DFT results

hexagonal Co2AgAl (P-6m2), (11-20) face, thickness t = 8.0 Å
functional: HSE06
remark: doubtful: it includes the strain energy of another functional's geometry
E_surf: 1.37 J m-2

tetragonal CaIrCoSi2 (I-4m2), (100) face, thickness t = 7.9 Å
functional: PBEsol
E_surf: 1.99 J m-2

trigonal Zr2TaSiC4 (P3m1), (11-20) face, thickness t = 6.8 Å
functional: BEEF-vdW
remark: doubtful: it includes the strain energy of another functional's geometry
E_surf: 1.53 J m-2

tetragonal CoPdNi2 (I-4m2), (100) face, thickness t = 5.4 Å
functional: EAM (force field)
E_surf: 1.77 J m-2

monoclinic TlInF3 (C2/m), (010) face, thickness t = 6.5 Å
functional: HSE06
remark: doubtful: it includes the strain energy of another functional's geometry
E_surf: 0.23 J m-2

cubic Ir6Al2B (Fm-3m), (111) face, thickness t = 9.1 Å
functional: vdW-DF-cx
remark: doubtful: it includes the strain energy of another functional's geometry
E_surf: 2.85 J m-2

trigonal Mn3Rh2Pt (P-3m1), (10-10) face, thickness t = 7.4 Å
functional: r²SCAN
E_surf: 2.18 J m-2

CaIrInGa2Al (Pmma), (001) surface, 14.2 Å film
functional: r²SCAN
E_surf: 1.06 J m-2

orthorhombic ordered Cd0.5Hg0.5S0.5Se0.5 (Pmn21), (100) face, thickness t = 8.5 Å
functional: HSE06
E_surf: 0.21 J m-2

tetragonal PrAgSb2 (P4/nmm), (101) face, thickness t = 8.0 Å
functional: PBEsol
E_surf: 0.94 J m-2

orthorhombic Ti2Pd3 (Cmcm), (100) face, thickness t = 21.1 Å
functional: PBEsol
E_surf: 2.14 J m-2

IrRhCoAl3 (P4mm), (110) surface, 4.2 Å film
functional: HSE06
remark: doubtful: it includes the strain energy of another functional's geometry
E_surf: 2.10 J m-2

α-Po, (111) face, thickness t = 11.4 Å
functional: r2SCAN+SOC
remark: doubtful: it includes the strain energy of another functional's geometry
E_surf: 0.34 J m-2

hexagonal CdZn2S2Se (P63mc), (10-10) face, thickness t = 10.3 Å
functional: r²SCAN
E_surf: 0.38 J m-2

monoclinic InAlTe3 (Cc), (010) face, thickness t = 6.4 Å
functional: PBEsol
E_surf: 0.35 J m-2

cubic YbB12 (Fm-3m), (001) face, thickness t = 11.2 Å
functional: r2SCAN+SOC
remark: doubtful: it includes the strain energy of another functional's geometry
E_surf: 3.86 J m-2